Simulation summary

Task: estimate the PBEsol on r2SCAN+rVV10 geometries result for LaLuO3 crystallized in a perovskite lattice (film orientation (110), biaxial strain +2%, space group Pnma (No. 62), pseudocubic frame with a ≤ b) (remark: not checked against measurements).
Answer: site-averaged aa component of the O Born effective charge tensor -2.71 e, bb component of the Born effective charge tensor averaged over O sites -2.71 e and average Born effective charge of O along the c axis -2.52 e

Task: estimate the PBEsol on r2SCAN+rVV10 geometries result for GdScO3 crystallized in a perovskite lattice ((111) layer biaxially strained by +2%, P21/c space group, pseudocubic axes a, b, c sorted from shortest to longest) (remark: not checked against measurements).
Answer: site-averaged aa component of the O Born effective charge tensor -2.71 e, bb component of the Born effective charge tensor averaged over O sites -2.71 e and average Born effective charge of O along the c axis -2.47 e